DFT results

Calculations on CrRh3 (Pm-3m) (-1% biaxial strain in the (001) plane) with PBEsol+DMFT yield a largest lasting moment of a d shell in the paramagnet of 1.529 μB, a largest instantaneous moment of a d shell of 2.562 μB and a mass enhancement of the quasiparticles of 2.292.
With PBEsol+DMFT, we obtain for tetragonal Fe1 Pd5 Sb1 (P4/mmm) (-2.25% uniaxial strain along [110], other dimensions held) a largest lasting moment of a d shell in the paramagnet of 3.029 μB and a largest instantaneous moment of a d shell of 3.124 μB.